Q: What does PBEsol+DMFT give for Mn5Al3 (space group Im-3m)?
A: The calculated band gap is 0.0 eV.

Task: estimate the DFT-HSE06 result for ordered In0.5Ga0.5P0.5Sb0.5 (space group P3m1) (+6.75% shear, axes [0001] and [1-100]).
Answer: mean distance to the nearest neighbour 2.488 Å, shortest distance from In to its first shell of neighbours 2.577 Å and longest distance from In to its first shell of neighbours 2.836 Å

Q: What does DFT-HSE06 give for MnC2N2SeS (space group Cm) (remark: not the ground state)?
A: The calculated band gap is 2.9 eV.

Q: What does DFT-PBEsol give for ScCoAl5 (space group P4/mmm)?
A: The phonon-limited resistivity at 300 K is 11 μΩ cm.